compound, symmetry, system, functional, remark, result
CuBSSe, No. 122, random alloy, r2SCAN, -, ΔE_mix 13.4 meV atom⁻¹; interaction parameter Ω 0.107 eV per shared site; density ρ 4.99 g/cc; volume in excess of the Vegard's law prediction 0.0 %
CuInHfS4, No. 74, Al substituting for Hf, HSE06, -, E(-/0) - E_VBM 0.02 eV; E_CBM - E(-/0) 1.28 eV
15R-zinc sulphide, No. 160, "F substituting for S, Wyck. 3a, frac. coords. 0 0 0.58", DD-RSH-CAM, -, E(-/+) - E_VBM 3.14 eV; E_CBM - E(-/+) 1.00 eV
Hg2Cd2ZnTe5, No. 119, Cd vacancy defect, r²SCAN+rVV10 with HSE06 band edges, further charges may be stable, E(2-/0) - E_VBM 0.16 eV; E_CBM - E(2-/0) 0.72 eV
CdZnSe2, No. 160, Cd vacancy defect, r²SCAN+rVV10 with HSE06 band edges, further charges may be stable, no. of unpaired e⁻ (charge +2) 0.00; no. of unpaired e⁻ (charge -1) 1; no. of unpaired e⁻ (charge -2) 0.00
Sc4Te4Se, No. 12, "(001) slab, top layer Te, then Sc and Te", r²SCAN+rVV10, -, γ_surf 0.5 J/m2
D019 WCo3, P63/mmc, "(10-11) surface, ending in WCo over 2 Co", r2SCAN, -, sphere-integrated magnetic moment of the topmost cobalt atoms 1.57 μB
ErCuSn, No. 194, "(11-21) slab, top layer a half-occupied layer of Er, then CuSn", r2SCAN, -, outward relaxation of surface Er atoms relative to the slab center -0.27 angstrom
Sr3Cu2Fe2O5S2, No. 139, -, r2SCAN, -, minimum Fe–O interatomic distance 1.88 angstrom; minimum Cu–S interatomic distance 2.40 angstrom; minimum Sr–O interatomic distance 2.52 angstrom
BaLu2O4, No. 227, "(311) slab, top layer a half-occupied layer of Lu, then 2 O, from the bulk band edges", r2SCAN, -, E_vac − E_CBM 0.9 eV
Sr2Ga, No. 139, -, r²SCAN+rVV10, -, cell volume per atom 37 Å³ per atom
monoclinic ZrO2, P21/c, Ge on Zr's site next to N on O's site, HSE06, -, total spin moment for q = +4 1 μB; total spin moment for q = +3 0 μB; total spin moment for q = +1 0 μB; total spin moment for q = -1 0 μB; total spin moment for q = -3 0 μB
MnCrSe4, C2/m, -, r²SCAN+rVV10, -, net magnetic moment of the monolayer 5.37 μB per formula unit; overall nucleus-to-nucleus thickness of the 2D sheet 2.96 angstrom; interlayer d-spacing of the bulk 5.66 angstrom; closest atomic contact between neighboring layers 3.49 angstrom
Er2Mo2C3, No. 12, "(100) slab, top layer C, then Er", r2SCAN, -, E_vac − EF 5.1 eV
paratellurite (tellurium dioxide), -, "F substituting for O, under the most favorable growth conditions for the defect", r²SCAN with HSE06 band edges, -, defect formation energy at mid-gap 0.37 eV
CaN2F2, No. 12, "(10-2) slab, top layer NF, then Ca, from the bulk band edges", r²SCAN+rVV10, -, E_vac − E_CBM 2.0 eV